Simulation summary

* ferroelectric TaLiO₃ (space group R3c), F in an interstitial position, atoms exchanged with reservoirs of the pure elements: r2SCAN with HSE06 band edges (remark: a lower state may be missing; not checked against measurements) E_form (E_F at midgap) -0.51 eV, equilibrium charge state for a mid-gap Fermi level -1 e
* O-precovered Ru(0001) (0.25 ML, hcp sites, 2×2), surface Ru atom (bonded to O and 9 Ru, and to Si of the adsorbate; 1.0 Å below the adsorbate-free surface's top heavy atom; one of 2 alike) beside intact adsorbed SiH3, coverage = 0.99/nm2: r2SCAN ΔSCF on r2SCAN+rVV10 geometries (remark: its lab check passed, but had no case like this; at best metastable, as a reacted form is lower) BE(Ru 3d5/2) relative to the Fermi edge with single-line experimental calibration 279.97 eV, Ru 3d5/2 core-level shift with respect to the substrate line -0.03 eV, initial-state contribution to the Ru 3d5/2 core-level shift relative to the substrate peak -0.02 eV, screening component of the substrate-referenced ruthenium 3d5/2 binding-energy shift -0.01 eV
* splitting of surface-bound SiCl₂N(C(CH₃)(NCH₃))(CH₃) into surface-bound SiClN(C(CH₃)(NCH₃))(CH₃) and one Cl adatom on the CoSi₂(111) slab terminated by silicon: harmonic transition-state theory on r2SCAN+rVV10//rev-vdW-DF2 (remark: the same calculation in rev-vdW-DF2 missed its lab check on barriers) lg(k_fwd/s⁻¹) at 200 °C 6.1, lg(k_fwd/s⁻¹) at 300 °C 7.3, lg(k_fwd/s⁻¹) at 400 °C 8.1, log10 of the backward rate constant in site⁻¹ s⁻¹ at 300 °C and unit coverages 7.4
* excess La atom dissolved in methylated organosilicate (SiCOH), one –CH3 per Si, q = 0, ensemble mean over amorphous models, lowest-energy site in each: r2SCAN (remark: the glass is a bond-switching model) Bader partial charge of lanthanum 2.09 e, net spin magnetization 1 μB
* Cu₂O(100) surface bearing 5.6 bridging OH groups per nm², representing the native oxide of copper, reaction HfCp(NMe2)3 → Hf(C5H5)(NMe2)2* + NMe2* (with further changes of bonds; HfCp(NMe2)3 = (cyclopentadienyl)tris(dimethylamido)hafnium), cell footprint 1.43 nm²: optB88-vdW//r2SCAN+rVV10 (remark: not checked against measurements; other bonds change too) E(adsorbed products) − E(separated reactants) -2.04 eV
* a-InGaZnO (In:Ga:Zn = 1:2:1), O vacancy holding one H (charge 0; as H on metal; the missing O was bonded to 2 In and 1 Ga; nearest metals Zn at 1.7 Å, Ga at 1.9 Å, In at 2.4 Å, In at 2.5 Å and In at 3.8 Å): r2SCAN (remark: not checked against measurements; a learned potential made the glass; it may ionize in a larger cell; this form is never the stable one in HSE06) root-mean-square width of the entire electron spin resonance spectrum arising from indium, gallium and hydrogen hyperfine interactions 220.8 mT, standard deviation of the full EPR spectrum due to In, Ga and H hyperfine splittings excluding the largest-contributing nucleus 103.3 mT, effective fraction of the ~170-atom cell over which the spin is delocalised (participation ratio) 0.041
* pristine p(2×2)-reconstructed Si(100) with buckled dimers, Cl atom (bonded to Ta; Cl-Ta 2.25 Å; one of 2 alike) of intact adsorbed TaCl5, coverage = 0.85/nm2: r2SCAN on r2SCAN+rVV10 geometries (remark: partly dissociated, with a bond stretched by over 18%; at best metastable, as a reacted form is lower; less sure, as electrons probably drifted into a level that the hole pulls down) q_Bader(Cl) with the core hole (hole charge included) 0.08 e, Bader electrons gained by the adsorbate upon core-hole creation (overestimates the charge transfer) 0.45
* zinc-blende SiGe, Ge monovacancy, an ordered alloy, charge -1, spin 1/2, about Cs symmetry, nucleus: Si with 4 Ge at 2.40 to 2.43 Å, 4.14 Å from the atom with the most spin: DD-PBE0 on HSE06 geometries (remark: a lower, rearranged state exists; the state is in doubt; the ground state is unsure; the isotropic part lacks core polarization) ²⁹Si Fermi contact term -23.3 MHz, anisotropic part b of the silicon-29 hyperfine interaction (where A∥ = a + 2b) -4.59 MHz
* zinc blende ZnO, fully relaxed cell: r2SCAN (remark: not checked against measurements) energy relative to the wurtzite-type (B4) structure 18.0 meV per formula unit
* decomposition of chemisorbed or physisorbed CH₂NCHC to surface-bound CHNCHC and H on Co/Si-terminated CoSi(100): optB88-vdW//rev-vdW-DF2 (remark: not checked against measurements) ΔE_r (each adsorbed species calculated separately) 0.24 eV
* low-density a-InGaZnO₄ (ρ = 4.75 g/cm³), H atom (of a hydroxyl; nearest O at 0.968 and 2.65 Å; its O has Zn at 1.99 Å (which has 4 O), In at 2.12 Å (4 O), In at 2.54 Å (5 O)) at an O vacancy holding two H (charge +2; as one H on metal and a hydroxyl; the missing O was bonded to 1 In and 3 Zn; nearest metals Zn at 1.9 Å, In at 1.9 Å, Zn at 2.0 Å, Zn at 3.1 Å and Zn at 3.2 Å): LAK on r2SCAN geometries (remark: such values missed their lab check, which had only other elements; a learned potential made the glass) nuclear quadrupole coupling constant C_Q of ²H 0.295 MHz, asymmetry parameter of the nuclear quadrupole interaction 0.06
* a-SiO₂ slab with 4.1 surface OH per nm², reaction O-[C8H11O2Si]* + MoO2Cl2 → O-MoOCl2(O[C8H11O2Si])* at a full inhibitor layer of trimethoxy(phenyl)silane (bound by SiPh(OMe)3 + H* → SiC8H11O2* + CH4O; 2.1 per nm²), 10 Pa gas pressure, 1.45 nm² cell: transition-state theory on HSE06-D3(BJ)//r2SCAN+rVV10 (remark: not checked against measurements; one patch of a glass that a learned potential made; the slab has a lower form; with estimated vibrations) log10[k(400 °C)/s⁻¹] for the adsorbed precursor state reacting 2.2